| crystal | case | method | H-O distance at the transition state (a bond that the reaction forms) [Å] | Al-O distance at the transition state (a bond that the reaction forms) [Å] | O-H distance at the transition state (a bond that the reaction breaks) [Å] | Al-O distance at the transition state (a bond that the reaction breaks) [Å] | lower bound on the transition state's imaginary frequency [cm-1] |
|---|---|---|---|---|---|---|---|
| hydroxylated α-Al2O3(0001), with 15.3 bridging OH per nm² | reaction (O)2Al(OiPr)* + H2O → (O)2Al(OH)* + iPrOH (co-reactant's ligand exchange; following O-H* + AlMe2(OiPr) → O-AlMe(OiPr)* + CH4 and then O-H* + O-AlMe(OiPr)* → (O)2Al(OiPr)* + CH4; the grafted Al is bonded to two O and one OH of the surface), 1.37 nm² cell | r²SCAN+rVV10 | 1.11 | 2.14 | 1.32 | 1.87 | 458 |